We ran PBE on hafnium tantalum oxide (HfTa₃O₈) (P4̄m2) (on the lattice of HfZr3O8) (remark: doubtful) and found that its N(E) within ~0.4 eV of E_F is 0.770 states/eV per atom.

When titanium iron tin carbide (Ti₂Fe₄SnC) (P4/mmm) is calculated with r2SCAN, the V/N is 12 Å³/atom.

We ran PBE on ordered PtGe₀.₅Si₀.₅ (Pmc2₁) (+2% biaxial strain in the (001) plane) and found that its N(E) within ~0.2 eV of E_F is 0.260 states/eV per atom.

We ran LDA on PbAs₂S₂Te₂ (R3m) and found that its enthalpy of formation is -0.1 eV/atom.

When yttrium platinum cadmium phosphide (YPt₂CdP) (P4/nmm) is calculated with r2SCAN, the V/N is 19 Å³/atom.

When palladium chromium oxide (PdCrO₂) (C2/m) (+1% biaxial strain in the (001) plane) is calculated with PET-OMat-S (machine-learned potential) (remark: doubtful), the strain energy per atom is 1.836 meV/atom and the avg. in-plane stress (+ = tension) is 2.458 GPa.

We ran PBEsol on Cu2ZnSnSe4 (I-42m) and found that its melting temperature T_m is 784.7 K. Experimentally, Cu2ZnSnSe4 (I-4) has a melting point of 1078 K (approximate).

We ran rVV10 on tungsten(IV) telluride (Pnma) and found that its enthalpy of formation is 0.0 eV/atom. In the lab, WTe2 (Pmn21) shows a formation enthalpy of -38 kJ/mol, or -0.131 eV/atom (single crystal, 298.15 K, fluorine combustion calorimetry).